Computed values

compound & symmetry & system & method & result \\
\hline
Ba4IrCuZn2 & No. 187 & neutral Cu vacancy (V_Cu), supercell size: 32 atoms & r²SCAN & average nearest-neighbor outward relaxation at the defect site 0.185 angstrom; maximum host-atom displacement 0.185 angstrom \\
ZrTaNb2 & No. 123 & W substitutional on Nb (W_Nb), 12.5% W doping & r²SCAN & lattice parameter a 3.333 angstrom; c-axis lattice parameter 6.859 angstrom; doped-site bond distance d_avg, averaged over the 14 nearest neighbours 3.091 angstrom; ΔV/V (per-atom volumes) -1.019 % \\